Within DFT-PBEsol, Hg3Al2Se6 (space group R3) is found to have a reciprocal of the direction-averaged inverse hole effective mass of 0.288 m_e.
KVSe2 (space group P6_3/mmc) was studied in DFT-r2SCAN, where its reciprocal of the direction-averaged inverse hole effective mass equals 1.045 m_e, its G_VRH equals 40.19 GPa, its Hill Young's modulus EH equals 98.53 GPa, its second-order elastic constant C11 equals 110.0 GPa and its second-order elastic constant C12 equals 38.53 GPa.